First-principles data

Formula	Space group	System	Functional	Calculated smallest direct gap [eV]
WMoSe₄ (tungsten molybdenum selenide)	-	sheet, constrained to the WMoS₄ lattice	GGA-PBE	1.408
W₄S₃Se₅	#156	+2.25% axial strain along [0001] at fixed cross-section	LDA	0.945